Compound & Space group & Case & Method & Remark & Result \\
\hline
Pb$_4$Sn$_3$Te$_7$ & P$\bar{1}$ & O$_{\mathrm{i}}^{×}$ center, supercell size: 28 atoms, reference: pure elements & DFT-LDA & doubtful: it includes the strain energy of another functional's geometry & E$_{form}$ -1.0 eV \\
Cu$_2$Ga$_2$LaMg & C2/m & He$_{\mathrm{i}}^{×}$ center, calculated in a cell of 24 atoms & r2SCAN meta-GGA & - & D(E) averaged from about 0.4 eV below to about 0.4 eV above E$_F$ 0.458 states/eV per atom \\
CdAlAsSe & R3m & - & HSE06 hybrid DFT & - & calculated E$_g$ (direct) 1.951 eV \\
FePd$_3$Ti$_4$ & P4/mmm & (110) surface, film thickness 6.0 Å & HSE12s & - & D(E) averaged from about 0.2 eV below to about 0.2 eV above E$_F$ 0.436 states/eV per atom \\
Cu$_2$Ga$_3$Sc & P6/mmm & - & r2SCAN+SOC & - & D(E) averaged from about 0.4 eV below to about 0.4 eV above E$_F$ 0.280 states/eV per atom \\
Al$_2$CuRu & Fm$\bar{3}$m & - & MACE-MPA-0 (machine-learned potential) & - & E$_f$ -0.5 eV per atom \\
indium(II) sulfide & Pnnm & Bi$_{\mathrm{S}}$ center, site fraction 1/16 & r2SCAN meta-GGA & doubtful & substitutional energy 2.7 eV \\
O$_4$TaV & P2$_1$/c & (010) surface, film thickness 7.0 Å & r2SCAN meta-GGA & - & E$_{surf}$ 1.4 J m-2 \\
B$_2$MoNi & Pnma & Vac$_{\mathrm{Ni}}^{×}$ center, calculated in a cell of 32 atoms & HSE03 & - & D(E) averaged from about 0.4 eV below to about 0.4 eV above E$_F$ 0.226 states/eV per atom \\
YPd2Ga & Pnma & (001) surface, 8.3 Å film & HSE06 hybrid DFT & - & work function Φ 3.7 eV \\
CI$_{12}$Zr$_6$ & R$\bar{3}$ & - & SCAN0 & doubtful & calculated largest gap near E$_F$ 1.493 eV \\
Ni$_2$Pd$_3$ & C2/c & - & SevenNet-l3i5 (machine-learned potential) & - & arithmetic mean of the Voigt and Reuss shear moduli 42.63 GPa; polycrystalline Young's modulus (Hill) 118.6 GPa; Voigt-Reuss-Hill Poisson ratio ν$_{VRH}$ 0.391; longitudinal sound speed in the polycrystalline material 4.763 km s⁻¹; transverse elastic wave velocity in the polycrystal 2.016 km s⁻¹; elastic Debye temperature θ$_D$ 282.7 K \\
Ag$_7$Au$_2$InSn$_2$ & P3m1 & - & HSEsol & - & D(E) averaged from about 0.4 eV below to about 0.4 eV above E$_F$ 0.267 states/eV per atom \\
PtSrZn & Pnma & Pd$_{\mathrm{Pt}}$ center, site fraction 1/8 & DFT (PBEsol) & - & D(E) averaged from about 0.4 eV below to about 0.4 eV above E$_F$ 0.337 states/eV per atom \\
purple plague (gold dialuminide) & Fm$\bar{3}$m & Ru$_{\mathrm{Au}}$ center, site fraction 1/8 & DFT-LDA & - & D(E) averaged from about 0.4 eV below to about 0.4 eV above E$_F$ 0.354 states/eV per atom \\
AcRhH6 & R-3m & Ni substituting for Rh, 1 in 4 & r2SCAN meta-GGA & - & a 4.777 Å; c-axis length 12.06 Å; average distance from the dopant site to its 6 nearest neighbors 1.522 Å; relative change in mean atomic volume -1.809 % \\